Within AM05, ordered W0.875Mo0.125 in C2/m (+2.4% biaxial strain in the (001) plane) is found to have a D(E) averaged from about 0.2 eV below to about 0.2 eV above E_F of 0.493 states/eV per atom.